Compound  Symmetry  System  Theory  Remark  Result
TaNbO5  Pm  +1.6% biaxial strain in the (001) plane  HSE06 hybrid DFT  -  calculated band gap 2.83 eV
Rb2GeClBr5  I4mm  -  PET-OMat-S (machine-learned potential)  -  volume 34.5 Å³ per atom
CaOsCoC2  I-4m2  -  HISS  -  density of states within about 0.2 eV of the Fermi level 0.230 states/eV per atom
Cd3PdGa3Sn2  P-62m  -  mBEEF  doubtful: it includes the strain energy of another functional's geometry  formation energy -0.07 eV per atom
NaNbWO6  P-421m  -0.5% biaxial strain in the (001) plane  GGA-PBEsol  -  hole mass (harmonic mean over directions) 3.303 m_e; energy relative to the unstrained cell 0.585 meV/atom; mean in-plane stress, positive in tension -1.359 GPa
TiVS2Se2  P-6m2  -  rVV10  -  volume 20.3 Å³ per atom
TiPt3Al5  Imm2  +2% axial strain in the [100] direction  WC  -  density of states within about 0.2 eV of the Fermi level 0.582 states/eV per atom
Ta2Re4W  C2/m  -  r2SCAN+SOC  -  formation energy -0.13 eV per atom
Nb5MnAu4  P4/mmm  -  PET-OMat-S (machine-learned potential)  -  volume 17.2 Å³ per atom
FeSb2O6  P-31m  P-31m order with 33% unlike pairs  HSE06 hybrid DFT  -  density of states within about 0.4 eV of the Fermi level 0.058 states/eV per atom; spin polarisation near the Fermi level -69.51 %; largest spin moment on one atom 4.169 μB
NaAuTe2  C2/m  -1% biaxial strain in the (001) plane  r2SCAN meta-GGA  -  lattice constant a 9.961 Å; lattice constant b 4.049 Å; density 6.306 g/cm³; mean distance to the nearest neighbour 2.812 Å; shortest distance from Au to its first shell of neighbours 2.679 Å; longest distance from Au to its first shell of neighbours 2.679 Å
PdCu5  P-62m  -  PET-MAD-S 1.6 (machine-learned potential)  -  volume 12.1 Å³ per atom